{"compound": "F_i defect in amorphous In-Ga-Zn oxide, cation ratio In:Ga:Zn = 3:1:2", "system": "Fermi energy at E_C, chemical potential set by ½F₂", "method": "DD-PBE0", "remark": "a learned potential made the glass; not checked against measurements", "formation energy spread (1σ) over sites at charge -1 [eV]": 0.29}
{"compound": "F dopant at the O site of amorphous In-Zn-O with cation ratio In:Zn = 1:5", "system": "E_F at the CBM, chemical potentials referenced to ½F₂ and ½O₂", "method": "HSE06 (relaxed in HSE06)", "remark": "a learned potential made the glass; not checked against measurements", "formation energy spread (1σ) over sites at charge +1 [eV]": 0.34}
{"compound": "Cl dopant at the O site of amorphous In-Ga-O with cation ratio In:Ga = 3:1", "system": "E_F at the CBM, chemical potentials referenced to ½Cl₂ and ½O₂", "method": "HISS", "remark": "a learned potential made the glass; not checked against measurements; the sites that gave a value needn't be typical; some sites trap no further electrons; some of its traps are shallow in r2SCAN, and may ionise in a larger cell", "formation energy spread (1σ) over sites at charge -1 [eV]": 0.96}
{"compound": "O vacancy in amorphous In–Ga–Zn–O with a cation ratio In:Ga:Zn of 1:1:4", "system": "Fermi energy at E_C, chemical potential set by ½O₂", "method": "HSE06 (relaxed in HSE06)", "remark": "a learned potential made the glass; not checked against measurements; some of its traps are shallow in r2SCAN, and may ionise in a larger cell", "formation energy spread (1σ) over sites at charge 0 [eV]": 0.35}
{"compound": "H_i defect in amorphous In-Ga-Zn oxide, cation ratio In:Ga:Zn = 2:1:2", "system": "Fermi energy at E_C, chemical potential set by ½H₂", "method": "DD-PBE0", "remark": "a learned potential made the glass; not checked against measurements", "formation energy spread (1σ) over sites at charge +1 [eV]": 0.23, "RMS deviation of the formation energy from its site average (q = -1, q = -1 limited to hydride configurations) [eV]": 0.31}
{"compound": "interstitial Cl in amorphous In-Ga-Zn oxide (In:Ga:Zn = 1:4:1)", "system": "Fermi level at the conduction band minimum, against ½Cl2", "method": "HSE06 (relaxed in HSE06)", "remark": "a learned potential made the glass; not checked against measurements", "formation energy spread (1σ) over sites at charge -1 [eV]": 0.45}
{"compound": "H_i defect in amorphous In-Ga-Zn oxide, cation ratio In:Ga:Zn = 5:1:3", "system": "Fermi energy at E_C, chemical potential set by ½H₂", "method": "HISS", "remark": "a learned potential made the glass; not checked against measurements; some of its traps are shallow in r2SCAN, and may ionise in a larger cell", "formation energy spread (1σ) over sites at charge -1 [eV]": 0.32}
{"compound": "an O vacancy holding two H in amorphous In-Zn oxide (In:Zn = 1:3)", "system": "Fermi level at the conduction band minimum, against ½O2 and ½H2", "method": "HSE06 (relaxed in HSE06)", "remark": "a learned potential made the glass; not checked against measurements", "formation energy spread (1σ) over sites at charge +2 [eV]": 0.39, "formation energy spread (1σ) over sites at charge 0 [eV]": 0.28}
{"compound": "F interstitial defect in amorphous InGaZnO₄", "system": "Fermi energy at E_C, chemical potential set by ½F₂", "method": "HISS", "remark": "a learned potential made the glass; not checked against measurements", "formation energy spread (1σ) over sites at charge -1 [eV]": 0.28}
{"compound": "O_i defect in amorphous In-Ga-Zn oxide, cation ratio In:Ga:Zn = 3:2:1", "system": "Fermi energy at E_C, chemical potential set by ½O₂", "method": "HISS", "remark": "a learned potential made the glass; not checked against measurements, and a related check on crystals missed", "formation energy spread (1σ) over sites at charge 0 [eV]": 0.26, "formation energy spread (1σ) over sites at charge -2 [eV]": 0.18}
{"compound": "hydrogen-occupied oxygen vacancy (one H) in a-In-Ga-Zn-O, metal atomic ratio In:Ga:Zn = 1:3:6", "system": "E_F at the CBM, chemical potentials referenced to ½O₂ and ½H₂", "method": "HSE06 (relaxed in HSE06)", "remark": "a learned potential made the glass; not checked against measurements", "formation energy spread (1σ) over sites at charge +1 [eV]": 0.35}
{"compound": "an O vacancy holding one H in amorphous In-Zn oxide (In:Zn = 1:2)", "system": "Fermi level at the conduction band minimum, against ½O2 and ½H2", "method": "DD-PBE0", "remark": "a learned potential made the glass; not checked against measurements; some of its traps are shallow in r2SCAN, and may ionise in a larger cell", "formation energy spread (1σ) over sites at charge -1 [eV]": 0.50}
{"compound": "Cl_i defect in amorphous In-Ga oxide, cation ratio In:Ga = 1:1", "system": "Fermi energy at E_C, chemical potential set by ½Cl₂", "method": "HSE06 (relaxed in HSE06)", "remark": "a learned potential made the glass; not checked against measurements", "formation energy spread (1σ) over sites at charge -1 [eV]": 0.43}
{"compound": "interstitial F in amorphous In-Ga-Zn oxide (In:Ga:Zn = 2:1:1)", "system": "Fermi level at the conduction band minimum, against ½F2", "method": "HSE06", "remark": "a learned potential made the glass; not checked against measurements", "formation energy spread (1σ) over sites at charge -1 [eV]": 0.19}
{"compound": "one H trapped in an O vacancy in amorphous In₂O₃", "system": "E_F at the CBM, chemical potentials referenced to ½O₂ and ½H₂", "method": "HSE06 (relaxed in HSE06)", "remark": "a learned potential made the glass; not checked against measurements; only 7 of 21 sites gave a value; some of its traps are shallow in r2SCAN, and may ionise in a larger cell", "formation energy spread (1σ) over sites at charge -1 [eV]": 0.47}
{"compound": "F on O's site in amorphous In-Ga-Zn oxide (In:Ga:Zn = 1:3:2)", "system": "Fermi level at the conduction band minimum, against ½F2 and ½O2", "method": "HSE06 (relaxed in HSE06)", "remark": "a learned potential made the glass; not checked against measurements", "formation energy spread (1σ) over sites at charge +1 [eV]": 0.46}